First-principles data

* NaLiPuCl6 in P-31c, #163: r2SCAN+rVV10 formation energy -2.15 eV per atom
* C12H8Hg2I4N6 in P-1, #2: r2SCAN+rVV10 shifted to the HSE06 gap calculated onset above band gap 0.10 eV, onset of direct absorption at 10 per μm 3.62 eV, direct absorption at 589 nm 1.9 per μm, efficiency of an ideal solar cell 0.5 μm thick by direct absorption 19.0 %
* NaSrAuSe2 in P2/c: r2SCAN+rVV10 electron mass (along [101]) 0.31 m_e, electron mass (along b) 0.72 m_e, electron mass (at 7° from [10−1]) 1.2 m_e
* Ni2Te3 in R-3c, #167: r²SCAN electrons per atom (filled shells, Ni 3d) 8.9, band centre from the Fermi level (filled shells, Ni 3d) -2.28 eV, electrons per atom (filled shells, Te 5s) 1.9, band centre from the Fermi level (filled shells, Te 5s) -11.87 eV, electrons per atom (filled shells, Te 5p) 4.2, band centre from the Fermi level (filled shells, Te 5p) -3.71 eV
* MnTiVS4 in Cm: HSE calculated band gap 0.55 eV
* Y2CuTiS5 in Cmc21: r²SCAN shear modulus 47.1 GPa, Young's modulus 120 GPa, Poisson ratio 0.28, density 4.43 g/cm³, hydrostatic bulk modulus 90.1 GPa, universal anisotropy index 0.11
* RbHC4O4Cl6 in C2/c: r2SCAN+rVV10 electrons per atom (filled shells, O 2p) 4.7, band centre from the valence band top (filled shells, O 2p) -3.03 eV, electrons per atom (filled shells, Cl 3p) 5.0, band centre from the valence band top (filled shells, Cl 3p) -2.16 eV
* La4AuSe2S in P2/m, #10: r2SCAN+rVV10 width of hyperbolic range 0.00 eV, mean interband ε2 from 800 to 2500 nm 25
* C8H8CuN14O4 in P21/c: r2SCAN+rVV10 nearest neighbours (O–H) 1.02 Å, nearest neighbours (N–H) 1.05 Å, nearest neighbours (C–H) 1.08 Å, nearest neighbours (C–O) 1.22 Å, nearest neighbours (N–N) 1.31 Å, nearest neighbours (C–N) 1.32 Å
* Sr2CeInS5 in Cmc2_1, #36: r2SCAN+rVV10 magnetisation 0.052 T
* LiAgMgCl4 in Imma, #74: r²SCAN nearest neighbours (Mg–Cl) 2.48 Å, nearest neighbours (Ag–Cl) 2.52 Å, nearest neighbours (Li–Cl) 2.53 Å
* brownmillerite-type Sr2Co2O5 in Ima2, #46: r2SCAN+U states at the Fermi level per eV per atom of its element (Sr 4d) 0.024, states at the Fermi level per eV per atom of its element (Co 3d) 0.45, states at the Fermi level per eV per atom of its element (O 2p) 0.36
* Sc2RhSi3 in P6_3/mmc, #194: r²SCAN electrons per atom (filled shells, Sc 3d) 1.9, band centre from the Fermi level (filled shells, Sc 3d) -2.28 eV, electrons per atom (filled shells, Rh 4d) 8.5, band centre from the Fermi level (filled shells, Rh 4d) -3.05 eV, electrons per atom (filled shells, Si 3p) 3.0, band centre from the Fermi level (filled shells, Si 3p) -3.85 eV
* SrCaPd2Zn in Imm2, #44: r²SCAN reflectance (450 nm) 43 %, reflectance (550 nm) 51 %, reflectance (633 nm) 50 %, reflectance (650 nm) 54 %
* CuBe2 in Fd-3m: r²SCAN interband ε2 (3 eV) 16, interband ε2 (5 eV) 9.0
* Ba2Ag(BO3)2 in C2/m, #12: r²SCAN electrons per atom (filled shells, O 2p) 5.1, band centre from the valence band top (filled shells, O 2p) -3.16 eV